Simulation summary

bare W(110) versus amorphous SiO2 with 4.1 OH per nm², initial uptake of bis(cyclopentadienyl)dimethylhafnium after the inhibitor (dimethylamino)trimethylsilane (100 Pa; a layer with a one-molecule gap in each cell wherever it stays), precursor at 10 Pa by transition-state theory on r²SCAN+rVV10 (no better than guessing on published processes) (remark: this method missed its lab check on sticking probabilities; first steps on ideal surfaces, not a film's selectivity; one patch of a glass that a learned potential made; the slab has a lower form; this approach missed its lab check on selectivity; uptake on SiO2 is rough; uptake on W(110) may be too high) → log10 uptake rate on W(110) minus log10 uptake rate on SiO2 at 150 °C 9.7, log10 uptake rate on W(110) minus log10 uptake rate on SiO2 at 250 °C 9.1